Compound	Space group	Case	Functional	Remark	Result
Na4Mn2Sc3RhO10	P3m1, #156	-	r2SCAN meta-GGA	-	magnetic moment per atom 0.00 μB/atom
Na4AlNH4	P3m1, #156	-	r2SCAN+rVV10	-	computed energy band gap 2.93 eV
LuScFe8B2	P6/mmm, #191	-	r2SCAN meta-GGA	-	magnetic moment per atom 1.39 μB/atom
Bi4O5S	P-1, #2	-	r2SCAN+rVV10	-	enthalpy of formation -1.17 eV/atom
Sc2MnAlBi	Pmc2_1, #26	-	r2SCAN+rVV10	the magnetic order is undecided	largest atomic magnetic moment 3.52 μB; saturation magnetisation μ_0M_s 0.33 T; magnitude of the spin polarization at the Fermi level 25 %; ferromagnetic stabilization energy relative to the lowest competing magnetic order 2 meV per magnetic atom
CaHfGe2	R-3m, #166	-	r2SCAN meta-GGA	-	volume 23.6 Å³/atom
Co3Si	I-4, #82	-	r2SCAN meta-GGA	-	enthalpy of formation -0.16 eV/atom
Ta3Fe6ZnGeSb	Imm2	-	r2SCAN meta-GGA	-	bulk modulus B 166 GPa
Ti2SiN4	C2/m, #12	-	r2SCAN meta-GGA	-	magnetic moment per atom 0.00 μB/atom
L10 NiPt(101) surface	-	-	r2SCAN meta-GGA	-	WF 5.14 eV
CoTi2Te5	P-3m1, #164	-	r2SCAN+rVV10	-	volume 25.6 Å³/atom
BaGeAs2	I-42d	(100) surface	r2SCAN meta-GGA	-	surface energy γ 0.60 J/m²